Computed values

## hydroxylated α-cristobalite SiO2(101) (single silanols, 4.9 OH/nm²), O atom (in C9H17N2O3Zr; bonded to O and C; accepting an H bond from O) of the adsorbed product of the step O-Zr(C5H5)(NMe2)2* + O3 → O-Zr(C5H5)(NMe2)(NMeCH2-OOOH)* (earlier: ZrCp(NMe2)3 binds at O-H and loses NMe2 as HNMe2), coverage 0.61 per nm²
r2SCAN ΔSCF on r2SCAN+rVV10 geometries results
remark: its lab check passed, but had no case like this; the product may have lower forms
initial-state contribution to the O 1s core-level shift relative to the substrate peak: 1.96 eV

## bixbyite In2O3, substitutional magnesium on the indium site adjacent to substitutional zinc on the indium site, charge -1, spin 1/2, on the In site with 6 O at a mean 2.18 Å and the In site with 6 O at a mean 2.19 Å, about C1 symmetry, nucleus: In with 6 O at 2.15 to 2.20 Å, 2.17 Å from the atom with the most spin
DFT-HSE06 results
remark: this charge is never the stable one
quadrupolar coupling constant CQ of ¹¹⁵In: -125 MHz
quadrupole asymmetry parameter: 0.39
net spin within the atom's Voronoi cell: -0.008 electrons
integrated s spin density inside the atomic PAW sphere: -0.005 electrons
p-orbital spin population in the atom's PAW sphere: -0.007 electrons
d-orbital spin population in the atom's PAW sphere: -0.001 electrons

## m-WO3(001), clean surface, ligand transfer O* + Hacac → O-H* + acac*, which hands acac to a top W atom (originally bonded to 5 O), 1.08 nm² cell
r2SCAN+rVV10 results
remark: not checked against measurements
reactant adsorption energy before reaction (negative means binding): -1.41 eV

## initially bare rutile TiO2(110) surface at HBr coverage of 5.2 nm⁻², 1.15 nm² cell
r2SCAN+rVV10 results
remark: a rebuilt layer, which a real surface needn't reach; sensitive to the slab's thickness
average backbond length to Ti after the modification for surface O bound to 1 of the added H (intact backbonds only): 1.963 Å

## CH2CH(CH2)O* dissociation to CH2CHCH2* + O* at the (100) surface of rhodium
rev-vdW-DF2 results
remark: this method missed its lab check
forward barrier Ea,fwd, referenced to the adsorbed reactant: 0.61 eV

## bare Ru(0001), Cl atom (bonded to 3 Ru of the surface; one of 2 alike) of reacted WCl6 (split into Cl4W (on Ru) and 2 × Cl (on Ru)), coverage 0.99 per nm²
PBEsol ΔSCF on r2SCAN+rVV10 geometries results
remark: not checked against measurements; other products may be lower
BE(Cl 2p3/2) + Φ(adsorbate-free surface) − BE(Cl 2p3/2, Cl bonded to W in WCl6 gas): -1.56 eV

## the reaction Ni(dmap)2(g) + Si2H6(g) → Ni(s) + 2 SiH3OCH(CH2N(CH3)2)(CH3)(g), dmap: 1-dimethylamino-2-propoxide
ωB97M(2) with measured sublimation enthalpies results
remark: the same calculation in ωB97M-V missed its lab check
298 K reaction enthalpy: -1.60 eV

## Os in #194, substitutional chromium
optB86b-vdW on r2SCAN geometries results
remark: not checked against measurements
E_sol(Cr) vs. bulk Cr: -0.24 eV

## clean (110) surface of In0.5Ga0.5As, O atom (bonded to C, and to Ga of the surface) of intact adsorbed HCOOH, coverage 0.69 per nm²
r2SCAN on r2SCAN+rVV10 geometries results
remark: the alloy is an ordered stand-in; less sure, as electrons probably drifted into a level that the hole pulls down
final-state partial charge on O from Bader analysis, including the charge of the core hole: -0.75 e
increase in the adsorbate's Bader electron population with the core hole (an overestimate of the charge transfer): 0.41

## a-Ga-Zn-O (cation ratio Ga:Zn = 1:5), O atom (bonded to 4 Zn at 1.96 to 2.12 Å), defect-free, quenched sample 4
HSE06 on r2SCAN geometries results
remark: such values missed their lab check; a learned potential made the glass
C_Q (e²qQ/h) of ¹⁷O: 3.65 MHz

## the reaction Ir(CH2CHCH2)3* → Ir(CH2CHCH2)2* + CH2CHCH2* on Ir(111) precovered with 5.0 O per nm², 1.61 nm² cell
rev-vdW-DF2 results
remark: this method missed its lab check on clean surfaces' barriers; DFT didn't follow the whole path
forward barrier Ea,fwd, referenced to the adsorbed reactant: 0.24 eV

## ZrSiO4 in #141, vacant silicon site, charge 0, spin 1, about C1 symmetry, nucleus: Si with 4 O at 1.62 to 1.64 Å, 3.07 Å from the atom with the most spin
r2SCAN on HSE06 geometries results
remark: a lower, rearranged state exists; the state is in doubt
net spin within the atom's Voronoi cell: 0.000 electrons

## AlIr in #221, rhenium diffusion via vacancies, on Ir's site, paired with a vacancy of Ir
PBEsol on r2SCAN geometries results
remark: the same calculation in r2SCAN missed its lab check; may not be converged with the cell's size; an upper bound
diffusion activation energy at constant vacancy concentration: 5.69 eV

## 4H-SiC, substitutional magnesium on the silicon site adjacent to substitutional scandium on the silicon site, 4H polytype, charge +1, spin 2, on the hexagonal site of Si and the quasi-cubic site of Si, about Cs symmetry, nucleus: Si with 4 C at 1.86 to 1.89 Å, 5.98 Å from the atom with the most spin, mean of 2 alike
DFT-HSE06 results
remark: the ground state is unsure; the isotropic part lacks core polarization
²⁹Si isotropic hyperfine coupling constant: 7.94 MHz
axial component b of the ²⁹Si hyperfine tensor (A∥ = a + 2b): -0.46 MHz

## Rh(CH2CHCH2)(CO)* → Rh(CO)* + CH2CHCH2* step on a mixed Al/Rh-terminated RhAl(110) slab carrying 4.9 co-adsorbed AlCl per nm², 1.01 nm² cell
rev-vdW-DF2 results
remark: this method puts whole depositions too far uphill; an adsorbed state may be short-lived
surface reaction energy ΔE, each adsorbate in its own cell: -0.48 eV

## amorphous In-Ga-Zn oxide (In:Ga:Zn = 2:1:3), Ga atom (neighbours O at 1.82, 1.83, 1.84 and 1.87 Å; nearest metal Zn at 2.96 Å), defect-free, quenched sample 5
HSE06 ΔSCF on r2SCAN geometries results
remark: not checked against measurements; a learned potential made the glass
ΔEB(Ga 2p) with respect to the pristine-film Ga average: -0.03 eV

## GaInZnO4 in #160, substitutional antimony on the gallium site, ordered model, charge +2, no free-carrier scattering, 1e20 defects/cm³
r2SCAN + T-matrix and Boltzmann transport results
remark: this method missed its lab check on dopants that give free carriers; the defect's scattering is probably a little low; the real, disordered material conducts heat much less well
lattice contribution to the thermal conductivity in the c direction at room temperature: 16.1 W m⁻¹ K⁻¹

## bilayer of boron phosphide on MoSSe (Se-Mo-S from the bottom) in AbA Cb stacking, sites lettered from the bottom, anions in capitals, strained to a common lattice
HSE06 on r2SCAN+rVV10 geometries results
remark: not checked against measurements
calculated band gap: 1.36 eV

## alpha-Ga2O3 in #167, substitutional sulfur on the oxygen site, neutral, 1e20 defects/cm³, averaged over directions
r2SCAN + T-matrix and Boltzmann transport results
remark: this method missed its lab check
lattice thermal conductivity suppression (1 − κL/κL,0) at room temperature: 10 %
increase in thermal resistivity at room temperature: 7.1 m K/kW

## alpha-Al2O3, substitutional gallium on the aluminum site adjacent to an oxygen interstitial, charge +1, spin 1/2, about C1 symmetry, nucleus: Al with 6 O at 1.76 to 1.96 Å, 1.77 Å from the atom with the most spin
PBEsol on HSE06 geometries results
remark: the isotropic part lacks core polarization
²⁷Al isotropic hyperfine coupling constant: -11.6 MHz
²⁷Al anisotropic hyperfine constant b (A∥ = a + 2b): 1.52 MHz

## AlCu3 in #59, unsupported Ø 0.49 nm nanowire with [001] axial orientation, made, with the a axis shorter than b, 7 atoms per repeat, as Al2Cu5
PBEsol on rescaled r2SCAN geometries results
remark: partly reconstructed from the ideal cut; run without spin, though it may be magnetic
N(EF): 0.866 states/(eV atom)

## clean (11-20) surface of AlN, reaction Ga(C2H5)3(g) → Ga(C2H5)2* + C2H5* (dissociative adsorption; Ga(C2H5)2 goes to the N atom and C2H5 to the Al atom) at two bonded surface atoms (bare Al and bare N), 1.07 nm² cell
RPBE//r2SCAN+rVV10 results
remark: r2SCAN+rVV10 missed its lab check on barriers; a lower path may exist
E_act (adsorbed reactants → TS): 0.40 eV
TS energy relative to isolated reactants: -0.18 eV
activation barrier for the reverse reaction: 0.09 eV

## GaP, hydrogen interstitial adjacent to a hydrogen interstitial, charge 0, D2d symmetry, local vibrational mode: the highest of 3, mainly a stretch of H-H
PBEsol at r2SCAN's lattice results
harmonic wavenumber for a supercell of 64 lattice sites with single-k-point sampling: 3801 cm^-1

## hydroxyl-terminated hexagonal La2O3(0001) with a surface OH density of 10.0 nm⁻², reaction O-Zr(NEtMe)3* + H2O → O-Zr(NEtMe)2(OH)* + HNEtMe (co-reactant's ligand exchange; following O-H* + Zr(NEtMe)4 → O-Zr(NEtMe)3* + HNEtMe; the grafted Zr is bonded to one O and one OH of the surface), 1.20 nm² cell
r2SCAN+rVV10 results
remark: this method missed its lab check on barriers; a higher saddle may lie on the way; the barrier may be largely the molecule's release from another site; the saddle covers only a later part of the step; the saddle covers only part of the step
reverse barrier from the adsorbed products: 0.70 eV

## ZrHfO4 in #7, substitutional lanthanum on the hafnium site adjacent to substitutional titanium on the hafnium site, polar orthorhombic phase, Hf and Zr in alternate (001) planes, charge 0, spin 1/2, about C1 symmetry, nucleus: Zr with 7 O at 2.03 to 2.24 Å, 3.21 Å from the atom with the most spin
r2SCAN on HSE06 geometries results
remark: hardly checked against measurements for such a metal; a lower, rearranged state exists; the isotropic part is numerically unsure by about 3 MHz; the isotropic part lacks core polarization; in a test radical the isotropic part was over 25% off the all-electron value
isotropic hyperfine parameter a for zirconium-91: 3.17 MHz

## OsSi in #221, freestanding 0.62 nm (110) film, 3 atomic layers, 300 K, current along [1-10]
DFT-r2SCAN results
remark: not checked against measurements
ballistic conductance per unit width at E − EF = -0.2 eV: 6.73 G₀/nm
ballistic conductance per unit width at E − EF = -0.1 eV: 6.67 G₀/nm
ballistic conductance per unit width at E − EF = +0.1 eV: 6.15 G₀/nm
ballistic conductance per unit width at E − EF = +0.2 eV: 5.96 G₀/nm

## the gas-phase ligand exchange HfHCl3 + SiH4 → HfH2Cl2 + SiH3Cl
transition-state theory with Eckart tunneling on PBE0-D3(BJ)//ωB97X-D3(BJ) results
remark: not checked against measurements
log10 rate constant (cm3 molecule-1 s-1, 100 °C, high-P limit): -27.0
log10 rate constant (cm3 molecule-1 s-1, 200 °C, high-P limit): -24.1
log10 rate constant (cm3 molecule-1 s-1, 300 °C, high-P limit): -22.3
log10 rate constant (cm3 molecule-1 s-1, 400 °C, high-P limit): -20.9

## amorphous Ga-Zn oxide (Ga:Zn = 5:1), Ga atom (bonded to 4 O at 1.80 to 1.88 Å) (the higher in coupling of 2 such), defect-free, quenched sample 7
DFT-r2SCAN results
remark: such values missed their lab check; a learned potential made the glass
⁷¹Ga quadrupolar coupling constant C_Q: 13.5 MHz
η (EFG): 0.42

## Au in Fm-3m, N trapped at a vacancy, N next to 3 Au, including the vacancy's formation, N taken from NH3 with release of H2
PBEsol on rescaled r2SCAN geometries results
remark: not checked against measurements
heat of solution without zero-point correction: 5.24 eV
zero-point-corrected dissolution energy (zero-point term from r²SCAN): 4.81 eV

## amorphous Ga-Zn oxide (Ga:Zn = 1:2), O atom (bonded to 2 Ga and 2 Zn; 3.75 Å from the defect) at an O vacancy (charge +2; the missing O was bonded to 4 Zn; nearest metals Zn at 2.4 Å, Zn at 2.5 Å, Zn at 2.7 Å, Zn at 2.8 Å and Zn at 3.2 Å)
LAK on r2SCAN geometries results
remark: such values missed their lab check; a learned potential made the glass
C_Q (e²qQ/h) of ¹⁷O: 3.35 MHz

## wurtzite GaN with Be on 4.17% of the cation sites and Hf on 4.17% of the cation sites, stress-free, one quasi-random Ga44Be2Hf2N48 cell, single domain
DFT-HSE06 results
remark: not checked against measurements
piezoelectric stress coefficient e33: 0.83 C/m²
piezoelectric stress coefficient e31: -0.40 C/m²
piezoelectric stress coefficient e15: -0.27 C/m²
e31,f: -0.62 C/m²

## a bilayer of WSiGeN4 (N-Si-N-W-N-Ge-N from the bottom) in AbBcBbA CaAbAaC stacking, sites lettered from the bottom, anions in capitals
rev-vdW-DF2 results
remark: not checked against measurements
energy of the valence band top measured from the vacuum level above: -5.718 eV
vacuum-aligned CBM (top-side vacuum reference): -4.696 eV